Simulation summary

Q: What does GFN1-xTB (tight binding) give for silicon-I?
A: The shear modulus (Hill average) is 47.00 GPa, the Young's modulus (Hill average) is 118.8 GPa, the elastic constant C11 is 129.3 GPa, the elastic constant C12 is 61.38 GPa, the elastic constant C44 is 58.43 GPa and the Poisson's ratio (Hill average) is 0.264.
When Si (Fd-3m) is measured, the shear modulus is 66.5 GPa, the Young's modulus is 161 GPa (polycrystal, polysilicon), the C11 is 166 GPa (diamond, single crystal, pure), the C12 is 63.94 GPa (cubic, single crystal, 298 K), the C44 is 79.6 GPa (single crystal, 298 K, adiabatic) and the Poisson's ratio is 0.23 (polycrystal).

Task: estimate the r2SCAN result for the (100) surface of IrCoNiSi6 [I4mm] (5.8 Å film) (remark: doubtful: it includes the strain energy of another functional's geometry).
Answer: surface energy 1.61 J/m²

Q: What does PBE give for orthorhombic LiNa3Br2Cl2 [Cmm2]?
A: The mean distance from Cl to its 4 nearest neighbours is 2.647 Å.

Task: estimate the LDA result for Ge_As in orthorhombic MgCaAsI [Pmm2] (1 in 8).
Answer: net spin moment of the cell 0.995 μB and largest spin moment on one atom 0.260 μB

Q: What does AM05 give for Zn_Si (site 4 of 4) in monoclinic Ir2TiHfSi4 [Pm] (under +2% of biaxial strain in the (001) plane (on the ordered crystal's own axes), 12.5% Zn)?
A: The density of states within about 0.4 eV of the Fermi level is 0.506 states/eV per atom.

Task: estimate the PBEsol result for a (111)-oriented surface of cubic cesium hexachlorostannate (Cs2SnCl6) [Fm-3m] (5.8 Å film).
Answer: ionization energy 6.82 eV

Q: What does PBE give for B3 magnesium oxide (110) (6.5 Å film)?
A: The mean distance to the nearest neighbour is 1.923 Å, the distance between the film's outermost nuclei is 4.791 Å and the shortest distance between two atoms is 1.885 Å.

Task: estimate the PBEsol result for L11 CuNi [R-3m].
Answer: volume 10.8 Å³ per atom